First-principles data

With DFT (r2SCAN), we obtain for DyRuSi2 (Pbcm) a mean atomic volume of 18 Å3/atom.